Compound, Case, Theory, Remark, "avg. Ti 2p ΔBE (initial state, vs. electrode-interior avg.) [eV]", Minimum initial-state Ti 2p core-level shift relative to the mean line inside the electrode [eV], "Maximum initial-state contribution to the Ti 2p binding-energy shift, measured from the mean line inside the electrode [eV]"
sandwich of non-crystalline ZrO2 between TiN(001) slabs (oxygen content raised by 5.2 atoms per nm²), model's 4 Ti atoms bonded to five N and two O in the electrode in a stack, PBEsol on r²SCAN geometries, atoms' shifts narrowly missed their lab check; one small model of the interface, 0.85, 0.81, 0.94
"monoclinic HfO2(010) slab contacted on both sides by TiN(001), with a surplus of 7.5 O atoms nm⁻²", model's 6 Ti atoms bonded to four N and three O in the electrode in a stack, PBEsol on r²SCAN geometries, atoms' shifts narrowly missed their lab check; one small model of the interface, 1.06, 0.99, 1.12
TiN(111)/orthorhombic Hf0.5Zr0.5O2/TiN(111) stack, "model's 2 Ti atoms bonded to three N, two O and one Zr in the electrode in a stack", PBEsol on r²SCAN geometries, atoms' shifts narrowly missed their lab check; one small model of the interface; the stack's own moments are left out, -0.44, -0.46, -0.43
a-HfO2/a-SiO2 between TiN(001) electrodes with 1.7 extra O atoms per nm², model's 20 Ti atoms bonded to five N and one O in the electrode in a stack, PBEsol on r²SCAN geometries, atoms' shifts narrowly missed their lab check; one small model of the interface, 0.37, 0.03, 0.83